cubic YMgCuAg in F-43m | DFT-r2SCAN | reflection dip wavelength λ_dip: 480 nm | reflectance at the local minimum of the reflection spectrum: 28 %
La2GeS in R-3m | r²SCAN+rVV10 | reflection dip wavelength λ_dip: 530 nm | reflectance at the local minimum of the reflection spectrum: 28 %
TiCoIr2 in P4/mmm | DFT-r2SCAN | reflection dip wavelength λ_dip: 630 nm | reflectance at the local minimum of the reflection spectrum: 56 %
rhombohedral Zr4NbNi5Sn5 in R3m | DFT-r2SCAN | reflection dip wavelength λ_dip: 480 nm | reflectance at the local minimum of the reflection spectrum: 48 %
tetragonal TiTa2Nb in P4/mmm | DFT-r2SCAN | reflection dip wavelength λ_dip: 530 nm | reflectance at the local minimum of the reflection spectrum: 40 %
La2PtCuGe2 in P-6m2 | DFT-r2SCAN | reflection dip wavelength λ_dip: 510 nm | reflectance at the local minimum of the reflection spectrum: 29 %
tetragonal Ca2Pd4GaSi3 in P-4m2 | DFT-r2SCAN | reflection dip wavelength λ_dip: 650 nm | reflectance at the local minimum of the reflection spectrum: 67 %
orthorhombic ScNiAl3 in Pnma | DFT-r2SCAN | reflection dip wavelength λ_dip: 560 nm | reflectance at the local minimum of the reflection spectrum: 49 %
tetragonal LaNb4O6 in P4/mmm | DFT-r2SCAN | reflection dip wavelength λ_dip: 400 nm | reflectance at the local minimum of the reflection spectrum: 31 %
LaMg2Pd9 in P4/mmm | DFT-r2SCAN | reflection dip wavelength λ_dip: 600 nm | reflectance at the local minimum of the reflection spectrum: 48 %
BaPd3Au2 in P6/mmm | DFT-r2SCAN | reflection dip wavelength λ_dip: 540 nm | reflectance at the local minimum of the reflection spectrum: 50 %
ScMg2Pt9 in P4/mmm | DFT-r2SCAN | reflection dip wavelength λ_dip: 610 nm | reflectance at the local minimum of the reflection spectrum: 54 %
YPt2Ga in P63/mmc | DFT-r2SCAN | reflection dip wavelength λ_dip: 410 nm | reflectance at the local minimum of the reflection spectrum: 38 %
SrRuZn3 in Pm-3m | DFT-r2SCAN | reflection dip wavelength λ_dip: 630 nm | reflectance at the local minimum of the reflection spectrum: 20 %
tetragonal Zr2CuAs3 in P-4m2 | DFT-r2SCAN | reflection dip wavelength λ_dip: 450 nm | reflectance at the local minimum of the reflection spectrum: 38 %
tetragonal SrMg2GaSi in I4mm | DFT-r2SCAN | reflection dip wavelength λ_dip: 400 nm | reflectance at the local minimum of the reflection spectrum: 44 %
orthorhombic Ca3Ge2Si2 in Immm | DFT-r2SCAN | reflection dip wavelength λ_dip: 620 nm | reflectance at the local minimum of the reflection spectrum: 28 %
AgCu2SbSe4 in I-42m | DFT-r2SCAN | reflection dip wavelength λ_dip: 400 nm | reflectance at the local minimum of the reflection spectrum: 30 %
Li2NbO3 in Immm | DFT-r2SCAN | reflection dip wavelength λ_dip: 440 nm | reflectance at the local minimum of the reflection spectrum: 8 %
trigonal LaMgZn2Ge2 in P-3m1 | DFT-r2SCAN | reflection dip wavelength λ_dip: 530 nm | reflectance at the local minimum of the reflection spectrum: 50 %
tetragonal Cu5S4 in I-42m | DFT-r2SCAN | reflection dip wavelength λ_dip: 550 nm | reflectance at the local minimum of the reflection spectrum: 3 %
tetragonal CaRhZnSi2 in I-4m2 | DFT-r2SCAN | reflection dip wavelength λ_dip: 530 nm | reflectance at the local minimum of the reflection spectrum: 37 %
monoclinic CaAu2Al3 in C2/m | DFT-r2SCAN | reflection dip wavelength λ_dip: 440 nm | reflectance at the local minimum of the reflection spectrum: 52 %
LaHfRh2 in Cmcm | DFT-r2SCAN | reflection dip wavelength λ_dip: 470 nm | reflectance at the local minimum of the reflection spectrum: 43 %